crystal	system	functional	remark	result
electron-impact fragmentation of GaCl$_{2}$(OH$_{2}$) gas into the anion GaCl$_{2}$⁻ and the cation H$_{2}$O⁺	-	B2GP-PLYP-D3(BJ)//ωB97X-D3(BJ)	not checked against measurements	thermodynamic threshold energy at 0 K 10.02 eV
gas-phase DEA channel FeBr(CO) + e⁻ → FeBr⁻ + CO	-	PBE0-D3(BJ)//ωB97X-D3(BJ)	not checked against measurements	thermodynamic threshold energy at 0 K 0.15 eV
solid scandium acetylacetonate (Sc(acac)3)	molecular crystal, space group Pbca, 8 formula units per primitive cell, hypothetical packing copied from the V analogue	rev-vdW-DF2	this method missed its lab check on differences between like compounds; melting and decomposition are ignored; this method overstates metal-organics' vapor pressures, on average over tenfold; a very soft mode may overstate the entropy and pressure; this functional's sublimation energies depend on the pseudopotentials	log10 of the 25 °C saturation vapor pressure in Pa -3.8; log10 of the 75 °C saturation vapor pressure in Pa -0.4; log10 of the 125 °C saturation vapor pressure in Pa 2.1; log10 of the 175 °C saturation vapor pressure in Pa 4.1; temperature for a sublimation pressure of 1 Torr 398 K
clean Si(100)-p(2×2) surface with asymmetric dimers	C atom (bonded to 3 H and Si; one of 3 alike) of intact adsorbed SiMe3(NMe2), 0.85 nm⁻² coverage	HSE06 ΔSCF on r2SCAN+rVV10 geometries	not checked against measurements	E$_{B}$(C 1s) − E$_{B}$(C 1s of C bonded to 3 H and one Si in SiMe3(NMe2) gas) -0.04 eV